Computed values

ZnMnSi2O6 (space group C2/c), at 600 K / r2SCAN+U / phonon thermal conductivity in the a direction inside one 100 nm grain 1.9 W/(m·K) / lattice thermal conductivity along the b axis within a single 100 nm grain 1.8 W/(m·K) / κ_L ∥ c (within one 100 nm grain) 4.0 W/(m·K)
AlSiTe (space group #166), 300 K / r2SCAN+rVV10 / phonon thermal conductivity in the a direction inside one 100 nm grain 15 W/(m·K) / lattice thermal conductivity along the b axis within a single 100 nm grain 15 W/(m·K) / κ_L ∥ c (within one 100 nm grain) 0.91 W/(m·K)
BaSrMgSbP (space group #36), 600 K / r2SCAN+rVV10 / phonon thermal conductivity in the a direction inside one 100 nm grain 1.7 W/(m·K) / lattice thermal conductivity along the b axis within a single 100 nm grain 0.69 W/(m·K) / κ_L ∥ c (within one 100 nm grain) 0.92 W/(m·K)
Y(CN₂)F (space group #63), 300 K / r2SCAN / phonon thermal conductivity in the a direction inside one 100 nm grain 6.9 W/(m·K) / lattice thermal conductivity along the b axis within a single 100 nm grain 3.6 W/(m·K) / κ_L ∥ c (within one 100 nm grain) 5.3 W/(m·K)
LaP5 (space group P21/m), at 300 K / r2SCAN / phonon thermal conductivity in the a direction inside one 100 nm grain 2.0 W/(m·K) / lattice thermal conductivity along the b axis within a single 100 nm grain 2.7 W/(m·K) / κ_L ∥ c (within one 100 nm grain) 1.2 W/(m·K)
PdTi2S6 (space group P-1), at 600 K / r2SCAN+rVV10 / phonon thermal conductivity in the a direction inside one 100 nm grain 6.3 W/(m·K) / lattice thermal conductivity along the b axis within a single 100 nm grain 0.97 W/(m·K) / κ_L ∥ c (within one 100 nm grain) 2.3 W/(m·K)
ordered Mg₀.₅Cd₀.₅S (space group #8), 300 K / r2SCAN / phonon thermal conductivity in the a direction inside one 100 nm grain 2.8 W/(m·K) / lattice thermal conductivity along the b axis within a single 100 nm grain 5.8 W/(m·K) / κ_L ∥ c (within one 100 nm grain) 3.0 W/(m·K)
manganese gallium selenide MnGaSe₃ (space group #62), 600 K / r2SCAN (remark: metallic, and in good metals electrons carry most of the heat; the lattice part leaves out scattering by electrons, so may be too high) / phonon thermal conductivity in the a direction inside one 100 nm grain 0.53 W/(m·K) / lattice thermal conductivity along the b axis within a single 100 nm grain 1.7 W/(m·K) / κ_L ∥ c (within one 100 nm grain) 0.45 W/(m·K)